Computed values

When conduction electrons in Al₂SrGe₂O₈ (P3̄, #147) is calculated with r2SCAN+SOC, the (S²σ/τ)_max at T = 300 K is 2.8 ×10¹⁰ W/(m K² s), the (S²σ/τ)_max at T = 600 K is 7.7 ×10¹⁰ W/(m K² s) and the (S²σ/τ)_max at T = 900 K is 14 ×10¹⁰ W/(m K² s).
We ran r2SCAN+SOC on valence-band holes in In₃AgP₂Te₂ (P4̄m2, #115) (remark: The undoped crystal's own electrons and holes change the coefficient by 10 μV/K or more up to 10¹⁹ per cm³ at 600 K and up to 10²⁰ at 900 K, and the second set's often at heavier doping and lower temperature too. Those values, of which some even have their sign reversed, hang on the gap, and on giving electrons and holes the same relaxation time. r2SCAN usually makes a gap too narrow. HSE06 gives these bands a gap of 0.60 eV) and found that its (S²σ/τ)_max at T = 300 K is 28 ×10¹⁰ W/(m K² s), its (S²σ/τ)_max at T = 600 K is 49 ×10¹⁰ W/(m K² s) and its (S²σ/τ)_max at T = 900 K is 62 ×10¹⁰ W/(m K² s).